DFT results

Cd₃S₂Se (No. 139) / SevenNet-0 (machine-learned potential) / formation energy -0.5 eV/atom